- the gas-phase dissociation SiH2MeCl → SiH2Me + Cl: r2SCAN-D4//ωB97X-D3(BJ) (remark: not checked against measurements) bond dissociation energy (BDE) at 0 K 4.69 eV
- BSG dielectric containing four boron atoms per 15 silicon atoms (represented by Si<sub>30</sub>B<sub>8</sub>O<sub>72</sub>), reaction Si-O + HF → Si-F + H-O of one molecule with one Si-O bond, before reaction, molecule adjacent to a single bond of length 1.63 Å selected for low TS energy, target Si bound to 4 O, departing O bound to 2 Si with a bond angle of 133°: r2SCAN+rVV10 (remark: the glass is a bond-switching model) r(Si_attacked–O_leaving) 1.63 Å, r(Si_attacked–F_molecule) 3.16 Å, interatomic distance between the reacting molecule's F and the migrating H 0.95 Å, O···H distance (leaving atom to transferred atom) 3.03 Å
- rutile germanium oxide (space group P4<sub>2</sub>/mnm, #136), Sn substituting for Ge (Sn<sub>Ge</sub>), dopant-favourable growth limit, (Δμ_Sn, Δμ_Ge) = (-0.16, 0) eV with respect to the elements: r2SCAN with HSE06 band edges (remark: not checked against measurements) ΔE<sub>f</sub>(q = 0) with the Fermi energy at the VBM 0.65 eV, defect formation energy with E<sub>F</sub> halfway between the VBM and CBM 0.65 eV
- Fe-for-Mo substitution in a freestanding 2H-phase MoSe<sub>2</sub> monolayer: dielectric-dependent range-separated hybrid r2SCAN (remark: the defect holds the carrier little better than the perfect sheet does; a charge is only barely stable; such values missed their lab check) trap level E<sub>t</sub> − E<sub>v</sub> (-/2-) 2.38 eV, trap depth E<sub>c</sub> − E<sub>t</sub> (-/2-) 0.05 eV, position of the -1/-2 defect transition level relative to E<sub>vac</sub> -3.60 eV
- rutile TiO2 (space group P42/mnm), interstitial W: r2SCAN with HSE06 band edges (remark: a lower state may be missing; spin-orbit coupling matters here, and is left out; less sure for a partly filled d or f shell; the host's gap is unsure) trap level E<sub>t</sub> − E<sub>v</sub> (+/0) 2.92 eV, donor ionization energy (+/0) 0.46 eV
- rutile SnO2 (space group P42/mnm), Nb on Sn's site, charge +1, no free-carrier scattering, 1e20 defects/cm³, averaged over directions: HSE06 (partly with r2SCAN force constants) + T-matrix and Boltzmann transport (remark: the same calculation in r2SCAN missed its lab check on dopants that give free carriers; the defect's scattering is probably a little low; the change in the bonds probably reaches beyond the atoms calculated) κ<sub>L</sub> at 200 K 65.7 W/m·K, κ<sub>L</sub> at 400 K 30.2 W/m·K, κ<sub>L</sub> at 600 K 19.6 W/m·K
- subsurface nitrogen occupying an interstitial position in Al-terminated RuAl(100), least strongly bound atom of the N adlayer (9.8 nm⁻², 7 per cell), lowest-energy site at a depth of up to 2.15 Å, other adatoms remaining on the surface: rev-vdW-DF2 (remark: this method missed its lab check on pure metals) E<sub>rel</sub> with respect to N_ads 1.21 eV
- Zn at the coincidence-site interface formed by Ru(0001) and 3C-SiC(111) with Si termination, substituting on the most open Ru site, one solute atom per 0.76 nm², matched at 4:3 surface cells, rotated by 30°, SiC strained by 1.4% and 1.4%: r²SCAN (remark: not checked against measurements; an idealized interface, with no sites tried inside the SiC) solute segregation energy, referenced to a substitutional site in bulk Ru (negative values favour segregation) -0.73 eV
- 4H-carborundum, Ca substituting for Si (Ca<sub>Si</sub>), Si(k) site, total magnetization 1 μ_B (q = +1) and 2 μ_B (q = 0): HSE06 (remark: the spin is unsure; may be a broken-symmetry spin state) trap level E<sub>t</sub> − E<sub>v</sub> (+/0) 0.58 eV, donor ionization energy (+/0) 2.56 eV
- free-standing (-111) slab of monoclinic (P21/c) ZrO<sub>2</sub> with 2 cation layers, in-plane lattice constants optimized, areas taken before relaxation, unpassivated: r2SCAN+rVV10 (remark: not checked against measurements) lower principal in-plane strain from the bulk's lattice (positive if tensile) -3.26 %, higher principal in-plane strain from the bulk's lattice (positive if tensile) -2.37 %, energy gained by relaxing the in-plane lattice 54.0 meV per cation
- gaseous Rh(CO)⁻, singlet, anion of: carbonylrhodium: ωB97X-D3(BJ) Hirshfeld charge on Rh -0.53 e, Hirshfeld partial charge on the carbonyl (CO) ligand -0.47 e
- gas-phase reaction SiH2Br2 + H2O → SiHBr2(OH) + H2: transition-state theory on ωB97M-V//PBE0-D3(BJ) (remark: not checked against measurements; the barrier from the reactants' complex may be much higher) log10 of the pseudo-first-order rate constant in s⁻¹ at 100 Pa of co-reactant and 200 °C -12.2, log10 of the pseudo-first-order rate constant in s⁻¹ at 100 Pa of co-reactant and 300 °C -9.6, log10 of the pseudo-first-order rate constant in s⁻¹ at 100 Pa of co-reactant and 400 °C -7.8
- monoclinic HfO<sub>2</sub>(010) sandwiched between TiN(001) electrodes, Ti atom (bonded to 1 H at 1.85 Å and 5 N at 2.01 to 2.18 Å; bonded to the added H; in the electrode's outer plane) at interstitial H (1.7 Å into the monoclinic HfO2(010) from the electrode's outer plane) in a stack: r²SCAN (remark: one small model of the interface; the stack has a lower, rebuilt form; includes a wider rearrangement of the stack; atoms move off their sites) ground-state Bader charge of Ti 1.77 e
- aqueous cleavage of the Si-O bond of Si(OH)2-O in the ring Si(OH)2O(Si(OH)2O)3 (a cluster model of SiO2) by HF with H3O⁺, 1 M pre-complexed etchant, +3 explicit H2O, associative route: ωB97M-V/SMD//B3LYP-D4 (remark: this method missed its lab check) electronic energy of the adduct (third intermediate) referenced to the infinitely separated reactants -44.7 kJ mol⁻¹, electronic energy of TS4 (Si–O bond cleavage) relative to the separated reactants -47.0 kJ mol⁻¹, electronic energy change from the isolated reactants to the product complex -72.0 kJ mol⁻¹
- Si(001)-2×1 surface without adsorbates, gain peak (mostly the Ge-H stretch of GeH bonded to three Si) in the infrared difference spectrum (after less before, reacting groups only, field normal to the surface, 20 cm-1 line width) of the step AsH3(g) → AsH2* + H* (at neighbouring atoms of two dimers in one row (bare Ge and bare Ge)), cell covering 2.4 square nanometres: r2SCAN+rVV10 (remark: not checked against measurements; this method's intensities are noisy on Si and Ge, and weak ones by twofold or more; the product may have lower forms) gain in integrated IR intensity per cell, taken as that of one line of matching height 10 km/mol
- bare tungsten(110), reaction Hf(NMe2)4 → C8H23HfN4* + H* (by C-H scission; Hf(NMe2)4 = tetrakis(dimethylamido)hafnium) at a full inhibitor layer of N,N-dimethylaniline (bound by PhNMe2 → C8H10N* + ½ H2; 2.0 per nm²), at a gas pressure of 10 Pa, in a 1.48 nm² simulation cell: transition-state theory on r2SCAN+rVV10 (remark: not checked against measurements; assumes that the H is carried off; with estimated vibrations) base-10 logarithm of the per-site net rate in s⁻¹ at 150 °C, assuming no competing reactions -10.9, base-10 logarithm of the per-site net rate in s⁻¹ at 250 °C, assuming no competing reactions -10.1, base-10 logarithm of the per-site net rate in s⁻¹ at 350 °C, assuming no competing reactions -9.5
- Pca2₁ Hf<sub>0.5</sub>Zr<sub>0.5</sub>O<sub>2</sub> with 6.25% La on cation sites, compensated by vacancies on 1.56% of O sites, on a (001) polar-phase template at -2% epitaxial strain, in its own energetically favored orientation, one Hf<sub>15</sub>Zr<sub>15</sub>La<sub>2</sub>O<sub>63</sub> quasirandom configuration: PBEsol (remark: not checked against measurements) shortest edge length of the pseudo-cubic unit cell 4.959 Å, intermediate pseudocubic lattice parameter 5.166 Å, largest pseudocubic lattice parameter 5.293 Å
- gaseous GaMeBr2, name: dibromo(methyl)gallium: binary-encounter-Bethe (BEB) theory on Hartree-Fock orbitals with an ωB97M-V threshold (remark: not checked against measurements) peak total electron-impact ionisation cross-section 13.6 Å², electron energy at the ionization cross section maximum 66 eV
- free pair of neutral rhodium and iodine atoms, most stable electronic state found, plus sign indicates excess positive charge on the I side: scalar-relativistic r2SCAN dipole at 0.35 Å internuclear separation -3.31 D, dipole at 0.4 Å internuclear separation -3.29 D, dipole at 0.45 Å internuclear separation -3.73 D, dipole at 0.5 Å internuclear separation -4.10 D, dipole at 0.6 Å internuclear separation 2.69 D, dipole at 0.7 Å internuclear separation 1.56 D
- BH<sub>2</sub>/Rh(111): rev-vdW-DF2 (remark: this method missed its lab check) formation energy relative to BH<sub>3</sub>(g) and H<sub>2</sub>(g) -2.29 eV
- clean (110) surface of molybdenum, surface Mo atom (bonded to 10 Mo, and to S of the adsorbate; level with the adsorbate-free surface's top heavy atom; one of 2 alike) beside reacted MeSH (split into CH3S (on Mo) and H (on Mo)), adsorbate coverage of 0.89 per nm²: RPBE ΔSCF on r2SCAN+rVV10 geometries (remark: its lab check passed, but had no case like this; other products may be lower) BE(Mo 3d5/2) relative to the Fermi edge with single-line experimental calibration 227.71 eV, E<sub>B</sub>(Mo 3d5/2) − E<sub>B</sub>(substrate Mo 3d5/2) -0.19 eV
- V_O in low-density a-InGaZnO<sub>4</sub> (5.24 g/cm³): HISS (remark: a learned potential made the glass; not checked against measurements; in r2SCAN it would probably ionise first at most sites; a larger cell would probably lower r2SCAN's barrier at most sites) σ over sites of the lowest single-hop barrier for vacancy migration, charge 0 0.73 eV
- germanium-I, substitutional Si paired with substitutional N (Si<sub>Ge</sub>–N<sub>Ge</sub>), spin state with total moment 0 μB for defect charge +1 and 1 μB for defect charge 0: DD-r2SCAN (remark: a lower electronic state was found; one charge would lose its carrier to a band; such values missed their lab check) vertical PL energy, conduction band electron captured by the defect at q = +1 0.49 eV, E<sub>abs</sub> for hole photoemission to the valence band from q = +1 (vertical) 0.22 eV
- 2H-tungsten disulphide (space group P6<sub>3</sub>/mmc, #194), vacant S site (Va<sub>S</sub>), 2H polytype, at the measured lattice, charge 0, atom: S with 3 W at 2.37 Å, 3.2 Å from the defect: r2SCAN ΔSCF (remark: such values missed their lab check, which had only other elements) ΔBE(S 2p) vs. defect-free bulk -0.08 eV, initial-state component of the sulfur 2p XPS chemical shift, referenced to the defect-free host -0.11 eV, final-state contribution to the S 2p core-level shift relative to the perfect crystal 0.03 eV
- initially bare amorphous HfO2, after replacing 0.8 O per nm² by 2 F each, 1.20 nm² cell: r2SCAN+rVV10 (remark: one patch of a glass that a learned potential made) number of broken back bonds per cell 0.0
- α-cristobalite SiO<sub>2</sub>(101) slab terminated by 4.9 single Si–OH groups per nm² of surface, etch step (*O)SnF3 + HCl(g) → *OH + SnClF3(g) (HCl breaking the last Sn-O back bond; once the site has reacted with 2 HF; Sn in place of the reacting Si atom; the site also has a dative bond to *OH), computational cell spanning 1.63 nm² in the surface plane: r2SCAN+rVV10 d(O–H) of the new bond in the product 0.97 Å
- TiN(111) + 1 ML O (next-layer N sites) + 1/3 ML H (on O), reaction O-H* + Ta(NMe2)5 → O-Ta(NMe2)4* + HNMe2 (Ta(NMe2)5 = pentakis(dimethylamido)tantalum), cell footprint 0.93 nm²: RPBE//r2SCAN+rVV10 (remark: not checked against measurements; crowded by its periodic images) reaction energy between isolated reactants and isolated products 0.99 eV
- N at the (20-21)[1-210] symmetric tilt grain boundary in hcp Ru, with 1.39 solute atoms per square nanometre: r²SCAN (remark: this method missed its lab check) solute segregation energy from its most stable site in bulk Ru to the most favourable segregation site (negative for exothermic segregation) -1.26 eV
- breakup of surface-bound CH<sub>3</sub>CH<sub>2</sub>CHC into an adsorbed CH<sub>3</sub>CHCHC fragment and one hydrogen adatom on the scandium/silicon-terminated (010) face of ScSi (c the shortest axis, b the longest): harmonic transition-state theory on optB88-vdW//rev-vdW-DF2 (remark: the same calculation in rev-vdW-DF2 missed its lab check on barriers; the program warned about an electronic state) log10 of the forward rate constant in s⁻¹ at 200 °C 5.7, log10 of the forward rate constant in s⁻¹ at 300 °C 7.0, log10 of the forward rate constant in s⁻¹ at 400 °C 7.9, log10 of the reverse rate constant in s⁻¹ at 300 °C, per site at unit coverages 5.0
- free-standing (001) nanosheet of β-Ga<sub>2</sub>O<sub>3</sub> (C2/m) containing 8 layers of cations, orientation given in the axes of a 12.2 × 3.0 × 5.8 Å cell, both faces clean: r2SCAN+rVV10 (remark: not checked against measurements; the k-mesh can miss a band edge) VBM depth below the mean vacuum level of the two faces 8.35 eV, E<sub>vac</sub> − E<sub>CBM</sub> averaged over both faces 6.57 eV, theoretical E<sub>g</sub> (counting any surface states) 1.77 eV
- gas-phase reaction MoOCl4 + Si(OOH)(OSiH3)3 → MoO(OOSi(OSiH3)3)Cl3 + HCl, second reactant: a molecular model of a hydroperoxide; surface modeled: silica: transition-state theory with Eckart tunneling on PW6B95-D3(BJ)//ωB97X-D3(BJ) (remark: not checked against measurements) log₁₀ of the rate coefficient in cm³ molecule⁻¹ s⁻¹ at 100 °C in the high-pressure limit -18.1, log₁₀ of the rate coefficient in cm³ molecule⁻¹ s⁻¹ at 200 °C in the high-pressure limit -17.8, log₁₀ of the rate coefficient in cm³ molecule⁻¹ s⁻¹ at 300 °C in the high-pressure limit -17.6, log₁₀ of the rate coefficient in cm³ molecule⁻¹ s⁻¹ at 400 °C in the high-pressure limit -17.5
- gaseous AlH3(OH2), name: aquatrihydridoaluminium: binary-encounter-Bethe (BEB) theory on Hartree-Fock orbitals with an ωB97M-V threshold (remark: not checked against measurements) total electron-impact ionization cross section Q<sub>ion</sub>(100 eV) 6.37 Å², total electron-impact ionization cross section Q<sub>ion</sub>(200 eV) 4.85 Å², total electron-impact ionization cross section Q<sub>ion</sub>(500 eV) 2.77 Å², total electron-impact ionization cross section Q<sub>ion</sub>(1000 eV) 1.67 Å²